DFT results

Task: estimate the PBEsol (partly with r2SCAN force constants) + T-matrix result for a Ti-on-Si substitution (TiSi) in 4H-carborundum (4H structure, k site of the Si sublattice, charge-neutral defect) (remark: not checked against measurements; from a small supercell, whose images affect the defect strongly).
Answer: frequency of resonant phonon scattering 5.9 THz